Calculated properties

Task: estimate the r²SCAN result for N on O's site next to Ti on Zr's site in monoclinic ZrO2 (P21/c) (charge +3, on the O site with 3 Zr at 2.05 to 2.16 Å, atom: N with 2 O at 1.44 to 1.46 Å, 1 Ti at 1.99 Å and 2 Zr at 2.49 to 2.84 Å, part of the defect).
Answer: ground-state partial charge on nitrogen from Bader analysis -0.18 e

Task: estimate the r2SCAN on r2SCAN+rVV10 geometries result for an N atom (bonded to 2 C and Sn; one of 2 alike) of intact adsorbed Sn(NMe2)4 on clean C54 TiSi2(001) surface (θ = 0.64 nm⁻²) (remark: the thin slab distorts; the surface is metastable, as it has a lower form; partly dissociated, with a bond stretched by over 18%; at best metastable, as a reacted form is lower).
Answer: Bader effective charge of nitrogen in the ground state -1.29 e, atoms-in-molecules (AIM) charge on N with the core vacancy present and its charge counted -1.19 e and extra electrons in the adsorbate's Bader volumes with the core hole relative to the ground state (overestimate of charge transfer) 0.63

Q: What does r²SCAN give for substitutional Be on the Al site next to a missing N atom (Be_Al–v_N) in w-aluminium nitride (defect charge of +2)?
A: The N Bader charge averaged over 2 atoms located 3.3 Å from the center of the defect is -2.39 e, the Al Bader charge averaged over 2 atoms located 3.5 Å from the center of the defect is 2.40 e, the Al Bader charge averaged over 2 atoms located 3.7 Å from the center of the defect is 2.40 e, the Bader charge of one N atom 4.1 Å from the defect center is -2.40 e, the Bader charge of one N atom 4.2 Å from the defect center is -2.40 e and the Bader charge of one N atom 5.3 Å from the defect center is -2.43 e.

Task: estimate the r2SCAN on r2SCAN+rVV10 geometries result for an N atom (bonded to 2 C and Si) of intact adsorbed SiH2(NMe2)2 on hydroxylated monoclinic HfO2(-111), with 2.3 terminal OH and 2.3 bridging OH per nm² (coverage 0.76 per nm²) (remark: a bond of the surface opens).
Answer: Bader effective charge of nitrogen in the ground state -1.55 e, atoms-in-molecules (AIM) charge on N with the core vacancy present and its charge counted -1.32 e and extra electrons in the adsorbate's Bader volumes with the core hole relative to the ground state (overestimate of charge transfer) 0.17